Calculated properties

At the DFT (PBE) level, KLiTa2O6 (space group Pmm2) shows an electron effective mass of 0.48 m_0. At the vdW-DF-C09 level, Mn2PdZn (space group P4/mmm) shows a DOS within ~0.4 eV of E_F of 0.815 states/eV per atom and a maximum atom-resolved spin moment of 3.779 μB.